Computed values

Within r2SCAN, an O atom (bonded to 3 Ga; 2.87 Å from the defect) at an O vacancy (charge +2; the missing O was bonded to 1 In and 2 Ga; nearest metals In at 2.3 Å, Ga at 2.5 Å, Zn at 2.9 Å, Ga at 3.1 Å and Ga at 3.5 Å) in amorphous InGaZnO4 of low density (5.53 g/cm³) (remark: not checked against measurements; a learned potential made the glass; without the cell's charged background, about 0.2 eV higher per unit of positive charge; with the core hole its sign may differ) is found to have an initial-state O 1s binding energy relative to the average for oxygen in the defect-free film of 0.92 eV and a ΔEB(O 1s, initial state) with respect to the same site in the defect-free cell of 0.16 eV.